Calculated properties

Formula & Symmetry & Case & Theory & Remark & Result \\
\hline
amorphous In-Ga oxide (In:Ga = 2:1) & - & O atom (bonded to 3 In; 3.10 Å from the defect) at an O vacancy holding two H (charge 0; as two H on metals; the missing O was bonded to 4 In; nearest metals In at 2.1 Å, In at 2.2 Å, In at 2.6 Å, In at 2.6 Å and In at 3.5 Å) & r²SCAN & not checked against measurements; a learned potential made the glass; with the core hole its sign may differ & initial-state O 1s core-level shift (CLS) from the mean O binding energy in the defect-free film -0.41 eV; O 1s BE shift (initial state only, same atom, defective minus pristine) 0.16 eV \\
Ir_6 supported on single-layer h-BN & - & non-reacted adsorption configuration & HSE06+D3(BJ)//r2SCAN+rVV10 & the same calculation in r2SCAN+rVV10 missed its lab check; the flat form isn't level & energy of the heaped or upright form less the flat-lying form -2.31 eV \\
the gas-phase ion-pair formation e⁻ + GeCl(NH2)3 → Ge(NH2)3⁺ + Cl⁻ + e⁻ & - & - & r2SCAN-D4//ωB97X-D3(BJ) & not checked against measurements & E$_{th}$ (thermochemical, 0 K) 6.78 eV \\
Ta & Im-3m & edge dislocation with a ⟨100⟩ Burgers vector, Burgers vector b = ⟨100⟩, line direction ξ = ⟨011⟩, glide on (011), dipole supercell, d$_{core}$–core = 23 Å & RPBE on PBEsol geometries & not checked against measurements & line energy of the dislocation, sum of core energy and elastic strain energy 1.416 eV/Å \\
polar orthorhombic (Pca21) HfO$_{2}$ with Sn on 12.5% of the cation sites & - & 0 GPa, one Hf$_{28}$Sn$_{4}$O$_{64}$ quasirandom supercell, spatially uniform +P to −P switching, cross-plane oxygen motion through Pbcm & GGA-PBEsol & the same calculation in r2SCAN+rVV10 missed its lab check; real films switch at far lower fields & intrinsic coercive field for forward switching, from the steepest slope of the energy path 16.9 MV/cm; E$_{c}$ (intrinsic, max. path slope, backward) 16.9 MV/cm \\
gas-phase dissociative ionization e⁻ + BMe2(NHMe) → BMe2 + NHMe⁺ (rearranged) + 2 e⁻ & - & - & r2SCAN-D4//ωB97X-D3(BJ) & not checked against measurements & E$_{th}$ (thermochemical, 0 K) 11.40 eV \\
reaction CH$_{3}$CH(O)CH$_{2}$N(CH$_{2}$)CH$_{2}$* → CH$_{3}$CH(O)CH$_{2}$NCH$_{2}$* + CH$_{2}$* on Ni-terminated δ-Ni$_{2}$Si(100) (axes b < a < c) & - & - & RPBE//rev-vdW-DF2 & - & barrier height from the adsorbed reactant to the transition state 1.37 eV \\
the aqueous cleavage of the Ge-Si bond of Ge(SiH3)F2-SiH3 (a cluster model of SiGe) by F⁻ & - & 3 further explicit waters, etchant at 1 mol/L, associative path & ωB97M-V/C-PCM//B3LYP-D4 & this method missed its lab check & G$_{rel}$ of the reactant complex (RC) at 25 °C, with the infinitely separated reactants set to zero 22.4 kJ mol⁻¹; relative Gibbs energy of TS1 (Ge-F formation, 25 °C, separated reactants taken as zero) 27.2 kJ mol⁻¹; Gibbs energy change from the separated reactants to the first intermediate (adduct) at 25 °C -0.1 kJ mol⁻¹; Gibbs free energy of TS2 (Ge–O bond formation) relative to the separated reactants at 25 °C 52.5 kJ mol⁻¹; ΔG of the second intermediate vs. separated reactants (adduct, 25 °C) 49.4 kJ mol⁻¹; Gibbs free energy of TS3 (Ge-Si bond cleavage) relative to the separated reactants at 25 °C 121.6 kJ mol⁻¹ \\
Si & - & substitutional H dopant & r2SCAN with HSE06 band edges & this method missed its lab check & maximum stable charge state 1 e; q$_{min}$ (lowest stable charge state) -1 e \\
amorphous 2:1:2 indium-gallium-zinc oxide & - & O atom (bonded to 2 In and 2 Zn; 3.07 Å from the defect) at an O vacancy holding one H (charge +1; as H on metal; the missing O was bonded to 2 Ga and 1 Zn; nearest metals Ga at 1.8 Å, Zn at 2.1 Å, Ga at 2.3 Å, Zn at 2.9 Å and In at 3.2 Å) & HSE06 on r2SCAN geometries & such values missed their lab check; a learned potential made the glass & ¹⁷O NMR quadrupolar coupling parameter C_Q -3.32 MHz \\
amorphous indium zinc oxide with an atomic In:Zn ratio of 1:5 & - & 60 Zn atoms, pristine structure from quench run 2 & HSE06 on r2SCAN geometries & such values missed their lab check; a learned potential made the glass & mean absolute ⁶⁷Zn quadrupolar coupling constant C_Q over all sites 19.8 MHz; ⁶⁷Zn QCC C_Q (mean magnitude over the 47 atoms with oxygen coordination number 4) 20.3 MHz; ⁶⁷Zn QCC C_Q (mean magnitude over the 12 atoms with oxygen coordination number 5) 16.0 MHz \\
amorphous gallium zinc oxide with an atomic Ga:Zn ratio of 5:1 & - & O atom (bonded to 3 Ga; 3.29 Å from the defect) at an O vacancy (charge 0; the missing O was bonded to 3 Ga; nearest metals Ga at 1.6 Å, Ga at 1.6 Å, Ga at 2.3 Å, Ga at 3.3 Å and Ga at 3.7 Å) & HSE06 on r2SCAN geometries & such values missed their lab check; a learned potential made the glass & ¹⁷O NMR quadrupolar coupling parameter C_Q 6.54 MHz \\